a free-standing (101) film of 6 cation layers cut from tetragonal (P42/nmc) Hf0.5Zr0.5O2, indexed on a 3.6 × 3.6 × 5.2 Å cell, Hf and Zr in alternate planes, bare, doped with 2 La for Hf and 1 O vacancy per 45 Å² cell, dopants in the outermost cation layer
functional: r2SCAN+rVV10
remark: this method missed its lab check; the doped film is only metastable; includes the doped film's leaving its phase with the dopants in the middle
segregation energy from the film's middle (negative if favorable): -0.756 eV per La

a free-standing (-111) film of 6 cation layers cut from monoclinic (P21/c) HfO2, bare, doped with 1 La for Hf and 1 interstitial H per 44 Å² cell, dopants in the outermost cation layer
functional: PBEsol on r2SCAN+rVV10 geometries
remark: the same calculation in r2SCAN+rVV10 missed its lab check
segregation energy from the film's middle (negative if favorable): -2.661 eV per La